Simulation summary

Q: What does r²SCAN molecular dynamics give for the recoil ejection of NH2 from the surface of amorphous Si2N2O with 1.7 NH2, 3.4 OH and 3.4 NH per nm² (kick along the outward normal to the group NH2 as a whole, which has 1 N-Si bond to the surface and whose N lies 0.66 Å below the highest atom, 1.18 nm² cell at 0 K, one trajectory after a recoil of 5.7 eV) (remark: a learned potential made the glass)?
A: The NH2 displacement along the outward normal at t = 6.81 fs is 0.53 Å, the NH2 displacement along the outward normal at t = 15.41 fs is 1.02 Å, the NH2 displacement along the outward normal at t = 28.91 fs is 1.52 Å and the NH2 displacement along the outward normal at t = 49.91 fs is 2.03 Å.

Q: What does PBEsol give for vacancy-compensated Sr-doped Pca2₁ Hf0.5Zr0.5O2, Sr on 3.12% of cation sites and vacancies on 1.56% of O sites ((111) film at -3% biaxial strain, one quasi-random Zr16Hf15SrO63 cell, single domain, axis 1 the long one and 3 along the polarization as counted from fluorite) (remark: not checked against measurements)?
A: The elastic stiffness C44 is 84 GPa, the elastic stiffness C55 is 88 GPa and the elastic stiffness C66 is 120 GPa.

Task: estimate the r²SCAN+rVV10 result for tetragonal (P42/nmc) ZrO2 with Sn on 12.5% of the cation sites (stress-free, one quasi-random Zr28Sn4O64 cell) (remark: this method missed its lab check; functionals disagree widely).
Answer: average low-frequency dielectric constant at constant strain 61.5, lowest principal static κ at fixed strain 18.1, middle principal static relative permittivity at fixed strain 63.7 and largest principal static dielectric constant at fixed strain 102.8

Task: estimate the PBEsol result for an O vacancy in a stack of orthorhombic Hf0.5Zr0.5O2 between W(001) electrodes (1.9 Å from the electrode's outer plane at interface 2, at a site bonded to 1 W + 2 Zr, 7.5×10¹³ per cm²) (remark: one site in one model; not checked against measurements).
Answer: defect formation energy, EF set by the metal electrode, μ from the total energy of the O2 molecule 5.31 eV, ΔE(O at this site → O interstitial inside the metal electrode), negative if downhill 4.72 eV and energy to move O from this site to the nearer interface (negative if favorable) 0.47 eV

Task: estimate the LDA on r²SCAN+rVV10 geometries result for a shorted capacitor of tetragonal (P4mm) KNbO3 (001) between SrO-ended SrVO3(001) electrodes (17 cation planes thick, ending in NbO2, cubic perovskite SrVO3 strained to fit the film, abrupt single-domain model) (remark: the same calculation in HSE06 missed its lab check; sensitive to the k-mesh; carriers spilled into the film in r2SCAN+rVV10, so barriers and fields reflect a pinned band edge, not the interface).
Answer: Φn (P pointing away from the interface) -0.28 eV, Schottky barrier for electrons ΦBn (P toward the contact) -0.41 eV, Schottky barrier for holes ΦBp (P away from the contact) 1.80 eV and Φp (P pointing toward the interface) 1.92 eV

Task: estimate the TASK on r²SCAN geometries result for oxygen-doped P6₃mc GaN with 2.08% substitution on the nitrogen sublattice (9.2×10²⁰ dopant atoms/cm³) (periodic array of neutral dopants, at the undoped r2SCAN lattice, no spin-orbit coupling) (remark: not checked against measurements).
Answer: band velocity at the Fermi surface normalized to the undoped band's (corrected for the dopant array's band folding) 0.99, spectral weight retained by the unfolded band at EF 91 %, O-projected weight of the band at EF 2.8 % and projected weight of the undoped band on the atom to be replaced, at the Fermi surface 1.3 %

Q: What does HSE06 give for an I(S) center in tungstenite (S2W) (P63/mmc, No. 194) (remark: this method missed its lab check)?
A: The charge-state transition level (1+/0) referenced to the VBM is 1.16 eV and the charge-state transition level (1+/0) under the CBM is 0.43 eV.

Task: estimate the PBE0-D3(BJ)//ωB97X-D3(BJ) result for the reaction La(OH)(g) + e⁻ → La(g) + OH⁺(g) + 2e⁻ (remark: not checked against measurements; an atom's spin-orbit lowering may be too small).
Answer: thermochemical threshold at 0 K 18.16 eV

Task: estimate the r²SCAN+rVV10 result for a shorted MIM capacitor with a wurtzite Al0.67Sc0.33N(0001) dielectric and Al(111) electrodes (8 cation planes thick, ordered alloy with zigzag chains of the rarer cation, fcc Al strained to fit the film, abrupt single-domain model, with 1 N added for each outermost cation at its top interface, at the top electrode) (remark: this method missed its lab check; an electrode reconstructed; a band edge is near the Fermi level in r2SCAN+rVV10, so carriers may spill into the film; includes any change in the interface's bonding).
Answer: switching-induced shift of the electron injection barrier (P away from minus toward the electrode) 1.48 eV, change in electron barrier height on polarisation reversal (away from the electrode minus towards it, rescaled to a thick film) 1.56 eV and effective screening length 0.065 Å

Q: What does transition-state theory with Eckart tunneling on r²SCAN-D4//ωB97X-D3(BJ) give for the gas-phase ligand exchange Mo(CH2CHCH2)Cp(CO)2 + Zn(C2H5)2 → Mo(C2H5)Cp(CO)2 + Zn(CH2CHCH2)(C2H5) (remark: not checked against measurements)?
A: The log10 k at 100 °C (high-pressure limit, k in cm³ molecule⁻¹ s⁻¹) is -32.3, the log10 k at 200 °C (high-pressure limit, k in cm³ molecule⁻¹ s⁻¹) is -29.0, the log10 k at 300 °C (high-pressure limit, k in cm³ molecule⁻¹ s⁻¹) is -26.8 and the log10 k at 400 °C (high-pressure limit, k in cm³ molecule⁻¹ s⁻¹) is -25.2.

Q: What does HSE06 on r²SCAN geometries give for a Ga atom (bonded to 5 O; 3.92 Å from the defect) at an O vacancy holding two H (charge 0; as two H on metals; the missing O was bonded to 1 In and 2 Ga; nearest metals Ga at 2.0 Å, Ga at 2.0 Å, In at 2.4 Å, Zn at 2.9 Å and Zn at 3.0 Å) in amorphous InGaZnO4 (remark: such values missed their lab check; a learned potential made the glass)?
A: The ⁷¹Ga QCC (C_Q) is 20.8 MHz.

Q: What does r²SCAN+rVV10 give for a ferroelectric o-phase (Pca21) HfO2 (001) layer between two grounded Al (111) contacts (8 cation planes thick, fcc Al strained to fit the film, abrupt single-domain model, polarization counted from cubic fluorite) (remark: not checked against measurements; the electrode is strained by up to 7.3%)?
A: The Ez in the film (+z along the out-of-plane polarization) is 0.3 MV/cm.

Task: estimate the harmonic transition-state theory on rev-vdW-DF2 result for cleavage of adsorbed cyclo[CH(SiCl2)CHCHCHCH] into adsorbed cyclopentadienyl and adsorbed SiCl2 on the Si-terminated Mo3Si(110) surface (remark: this method missed its lab check on barriers; the barrier may be far too high, as the path may not begin at the reactant's lowest pose).
Answer: log10 of the forward rate constant in s⁻¹ at 200 °C 3.1, log10 of the forward rate constant in s⁻¹ at 300 °C 5.1, log10 of the forward rate constant in s⁻¹ at 400 °C 6.5 and log10(k_rev/s⁻¹) at 300 °C, per site at unit coverages 7.9

Q: What does CCSD(T)//ωB97X-D3(BJ) give for gaseous TaO(OMe) (name: methoxooxotantalum) (remark: not checked against measurements)?
A: The vertical ionization potential is 7.42 eV, the adiabatic ionisation energy is 7.34 eV, the EA_v is 0.78 eV, the adiabatic EA is 1.04 eV and the vertical electron detachment energy of the anion is 1.41 eV.

Q: What does harmonic transition-state theory on r²SCAN+rVV10//rev-vdW-DF2 give for the loss of one H atom from adsorbed CH3C(CH)NCHCHNC(CH2)CH3 to the Al/Ni-terminated NiAl(110) surface, leaving CH3C(CH)NCHCHNC(CH)CH3* and H* (remark: the same calculation in rev-vdW-DF2 missed its lab check on barriers)?
A: The log10 of the forward rate constant in s⁻¹ at 200 °C is 9.6, the log10 of the forward rate constant in s⁻¹ at 300 °C is 10.2, the log10 of the forward rate constant in s⁻¹ at 400 °C is 10.6 and the log10(k_rev/s⁻¹) at 300 °C, per site at unit coverages is 7.8.

Task: estimate the transition-state theory on r²SCAN+rVV10 result for the reaction Ti-O + H2O → Ti-OH + H-O of one molecule with one Ti-O bond in amorphous TiO2 (at one 1.88 Å bond picked for a low transition state, with the attacked Ti bonded to 5 O, and the leaving O to 3 Ti at angles of 101° and 127° to the bond) (remark: not checked against measurements; a learned potential made the glass; other bonds change too; the attacked bond doesn't fully break; no tunnelling or back reaction).
Answer: decadic logarithm of the kinetic prefactor in s⁻¹ with the zero-point vibrational term at 25 °C 14.6, decadic logarithm of the kinetic prefactor in s⁻¹ with the zero-point vibrational term at 400 °C 13.6 and decadic logarithm of the kinetic prefactor in s⁻¹ with the zero-point vibrational term at 900 °C 13.3

Q: What does r²SCAN+rVV10//rev-vdW-DF2 give for the loss of one H atom from adsorbed CH3NCCH to the Al/Co-terminated CoAl(110) surface, leaving CH2NCCH* and H* (remark: the same calculation in rev-vdW-DF2 missed its lab check; the slab's lower magnetic state isn't used)?
A: The activation barrier relative to the adsorbed reactant is 0.73 eV.

Q: What does PBEsol + Boltzmann transport with a constant relaxation time give for Rh3Te2 (Cmcm) (r2SCAN structure, axes a < c < b) (remark: the same calculation in r2SCAN missed its lab check on Hall coefficients for a constant mean free path; the mean Hall coefficient's sign depends on the scattering that is assumed; so anisotropic that a polycrystal's value can lie far from the mean)?
A: The normal Hall coefficient at 295 K (low field along a, negative for n-type conduction) is -4.32 ×10⁻¹⁰ m³/C, the ordinary RH at 295 K (H ∥ b, low-field limit, negative if electron-like) is 3.51 ×10⁻¹⁰ m³/C, the normal Hall coefficient at 295 K in a weak magnetic field parallel to c (negative for n-type conduction) is 1.86 ×10⁻¹⁰ m³/C and the ordinary RH at 295 K (low-field limit, directional average, negative if electron-like) is 0.349 ×10⁻¹⁰ m³/C.

Task: estimate the r²SCAN+rVV10 result for pseudomorphic W on 1L-WSe2 (1 monolayer) (remark: a form with a torn or sheared substrate is lower).
Answer: work function Φ 4.77 eV, nearest-neighbour distance between first-layer atoms and substrate Se atoms 2.46 Å, average Bader charge of the first-layer atoms 0.46 e, magnitude of the Hirshfeld spin moment per top-layer atom 0.28 μB and surface d-band center vs. EF, top layer -0.32 eV

Q: What does BEEF-vdW on rev-vdW-DF2 geometries give for an ordered monolayer of the sulfonic acid C10H5F17O3S (R-SO3H → RSO3* + H*, R = 1H,1H,2H,2H-perfluorodecyl, H* on a surface anion) on pristine (-111) facet of monoclinic-phase HfO2 (2.29 molecules per nm², 1 per cell) (remark: this kind of calculation missed its lab check; such changes were mostly too negative)?
A: The work function change upon coating (vacuum level shift, no band bending) is -0.26 eV.

Task: estimate the harmonic transition-state theory on r²SCAN+rVV10//rev-vdW-DF2 result for cyclo[C(CHC)CHCHCHCH]_ads → cyclo[C(CC)CHCHCHCH]_ads + H_ads at the molybdenum (110) surface (remark: the same calculation in rev-vdW-DF2 missed its lab check on barriers).
Answer: log10 of the forward rate constant in s⁻¹ at 200 °C 6.1, log10 of the forward rate constant in s⁻¹ at 300 °C 7.3, log10 of the forward rate constant in s⁻¹ at 400 °C 8.2 and log10(k_rev/s⁻¹) at 300 °C, per site at unit coverages 3.9

Task: estimate the CCSD(T)//ωB97X-D3(BJ) result for the loss of O⁻ from TaO(OH)2 on gas-phase electron attachment to leave neutral Ta(OH)2 (remark: not checked against measurements; a ground state's spin is unsure).
Answer: thermochemical threshold at 0 K 6.43 eV

Task: estimate the r2SCAN result for W on In's site next to interstitial O in bixbyite In2O3 (Ia-3) (charge +3, on the In site with 6 O at 2.13 to 2.23 Å).
Answer: Bader partial charge q on one indium atom lying 3.1 Å from the defect center 1.94 e, Bader partial charge q on one indium atom lying 3.2 Å from the defect center 1.95 e, Bader partial charge q on one indium atom lying 3.4 Å from the defect center 1.94 e, Bader partial charge q on one oxygen atom lying 3.5 Å from the defect center -1.27 e, avg. Bader charge (2 O sites, 3.6 Å from defect center) -1.27 e and avg. Bader charge (2 In sites, 3.9 Å from defect center) 1.94 e

Task: estimate the LDA result for wurtzite AlN containing 16.7 at.% gadolinium relative to total cations (stress-free, one quasi-random Al40Gd8N48 cell).
Answer: longitudinal bulk acoustic wave velocity along the c axis, open circuit 8.32 km s⁻¹